Simulation summary

[DFT-r2SCAN] YMn2Si2 in I4/mmm: theoretical band gap = 0.00 eV
[DFT-HSE06] CuPSe in Pnma: theoretical band gap = 0.00 eV